formula	symmetry	system	theory	remark	result
ruthenium (0001) bearing a complete H adlayer in the fcc positions	-	surface Ru atom (bonded to 2 H and 9 Ru, and to C of the adsorbate; 0.2 Å above the adsorbate-free surface's top heavy atom) beside reacted CF2 (turned into CHF2 (with H from the slab, on Ru)), at a coverage of 0.99/nm²	PBEsol ΔSCF on r2SCAN+rVV10 geometries	its lab check passed, but had no case like this; other products may be lower	core-level Ru 3d5/2 binding energy (from the Fermi level, calibrated to one measured line) 279.85 eV; core-level Ru 3d5/2 binding-energy shift (relative to the substrate's own line) -0.14 eV
dissociation of adsorbed AlCl2F into AlClF* and Cl* on Al-terminated Al3Ti(110)	-	-	optB88-vdW//rev-vdW-DF2	this method puts whole depositions too far uphill	reaction energy (each species adsorbed separately) 0.30 eV
the gas-phase reaction IrCl(PF3)2 → IrCl(PF3) + PF3	-	-	a collision-limit estimate on ωB97M(2)//PBE0-D3(BJ)	not checked against measurements; spin-orbit coupling is treated only roughly	log10 of an upper bound on the high-pressure rate constant in s⁻¹ (200 °C) -11.0; log10 of an upper bound on the high-pressure rate constant in s⁻¹ (300 °C) -5.6; log10 of an upper bound on the high-pressure rate constant in s⁻¹ (400 °C) -1.8
the gas-phase dissociative electron attachment e⁻ + NbOBr2 → NbBr2⁻ + O	-	-	B2GP-PLYP-D3(BJ)//ωB97X-D3(BJ)	not checked against measurements; a ground state's spin is unsure	thermochemical threshold energy at 0 K 5.98 eV
the gas-phase dissociative electron attachment e⁻ + Hf(tBu)Cl3 → HfCl3 + tBu⁻	-	-	ωB97M-V//ωB97X-D3(BJ)	not checked against measurements	thermochemical threshold energy at 0 K 3.13 eV
gas-phase dissociation ZnEt2(py) → ZnEt(py) + C2H5	-	py: pyridine	ωB97M-V//ωB97X-D3(BJ)	not checked against measurements	bond dissociation energy at 0 K 2.76 eV
α-cristobalite SiO2(101) with 4.9 Q³ silanols/nm²	-	C atom (in C8H19MoN2; bonded to N and 3 C; one of 2 alike) of the adsorbed product of the step O-Mo(NtBu)2(NMe2)* → O-MoH(NtBu)2* + MeN=CH2 (earlier: Mo(NtBu)2(NMe2)2 binds at O-H and loses NMe2 as HNMe2), at a coverage of 0.61/nm²	r2SCAN ΔSCF on r2SCAN+rVV10 geometries	its lab check passed, but had no case like this; the product may have lower forms	core-level C 1s binding energy (from the vacuum level of the adsorbate-free surface, calibrated to one measured line) 291.17 eV
cadmium-doped wurtzite ZnS (25% of cation sites)	-	zero pressure, one Zn36Cd12S48 SQS	DFT (LDA)	not checked against measurements	longitudinal sound speed along c at open circuit 5.63 km/s
cubic BAs	F-43m	interstitial H	DFT (r2SCAN)	-	distance from the H atom to its nearest neighbour, B (charge +1) 1.24 Å; distance from the H atom to its nearest neighbour, B (charge -1) 1.22 Å
rutile TiO2 with 2 Sb for Ti and 2 N for O in 8 formula units	-	lowest arrangement found, stress-free, space group Imm2, the ideal rutile cell's axes a ≤ b, single domain at 0 K and fixed strain	r2SCAN+rVV10 with PBEsol's Born charges and ε∞	this method missed its lab check; a very soft mode makes the permittivity uncertain along one axis; functionals disagree on whether it's polar; the cell is polar, so this may be a frozen ferroelectric's response; undoped rutile TiO2 comes out much too soft	mean static permittivity 439; static permittivity along a 630; static permittivity along b 630; static permittivity along c 56.1
a 3-atom Mg cluster on monolayer WSe2	-	lowest flat-lying form	r2SCAN+rVV10	-	shortest Mg-Mg distance within the cluster 3.07 Å; shortest distance to a surface Se atom 2.94 Å; net Bader charge on the cluster 1.51 e; net Hirshfeld spin moment on the cluster 0.0 μB; adhesion energy against the free cluster frozen in this shape (positive if bound) 1.27 eV
HfF4(100) with one added HfF4 unit	-	reaction Hf(hfac)4* → Hf(hfac)4(g) at the added Hf atom (originally bonded to 6 F), 1.52 nm² cell	HSE06-D3(BJ)//r2SCAN+rVV10	not checked against measurements; crowded by its periodic images	desorption energy of the etch product 1.46 eV